First-principles data

With r²SCAN, we obtain for Ta2NiAl3 in R-3m an incompressibility of 184 GPa.

Calculations on Ca₂MgIrO₆ in P2₁/c, No. 14 with r²SCAN yield a theoretical band gap Eg of 0.47 eV.

Calculations on CsTlHg2Se4 in I222 with r²SCAN+rVV10 yield an electron effective mass along the a axis of 0.21 mₑ, an electron effective mass along the b axis of 0.42 mₑ and an electron effective mass me* along the c direction of 0.53 mₑ.

Calculations on Zn₃AsI₂Cl in Pm, No. 6 with r²SCAN+rVV10 shifted to the HSE06 gap yield a theoretical blueshift of the absorption onset from the bandgap of 0.30 eV, a direct absorption edge (α = 10 μm⁻¹) of 3.80 eV, a direct contribution to the absorption coefficient at 589 nm of 0.18 per μm and a limiting efficiency of a 0.5-micrometre-thick solar cell based on the direct absorption spectrum of 14.0 %.

Calculations on Sc₃Ir₂Si₄ in C2/m, No. 12 with r²SCAN yield a reflectivity at 450 nm of 46 %, a reflectivity at 550 nm of 48 %, a reflectivity at 633 nm of 48 % and a reflectivity at 650 nm of 49 %.

With r²SCAN, we obtain for SrAu2In in P63/mmc an avg. Bader vol. (Sr) of 19.1 Å3, an avg. Bader vol. (Au) of 28.3 Å3 and an avg. Bader vol. (In) of 23.5 Å3.

Calculations on HfPd₂Cu in P4/mmm, No. 123 with r²SCAN yield an optical absorption per unit volume of a small spherical particle in water between 400 and 700 nm of 14 μm²/μm³ and an optical absorption per unit volume of a small spherical particle in water between 700 and 1350 nm of 7.2 μm²/μm³.

Calculations on ScRhGe in P4/nmm, No. 129 with r²SCAN yield an interband contribution to ε2 at 3 eV of 12 and an interband contribution to ε2 at 5 eV of 9.0.